| formula | space group | method | ρ [g/cm3] | nearest-neighbor distance averaged over all atoms [Å] | average distance from N to its 6 nearest neighbors [Å] | average distance from C to its 6 nearest neighbors [Å] |
|---|---|---|---|---|---|---|
| tetragonal Sc$_{2}$CN | P4/mmm, No. 123 | GGA-PBE | 3.967 | 2.294 | 2.298 | 2.298 |